Simulation summary

## C14H26N2O12Zn (P-1)
r2SCAN+rVV10 results
elastic constant (C45): 6.0 GPa
elastic constant (C46): -5.2 GPa
elastic constant (C56): -1.1 GPa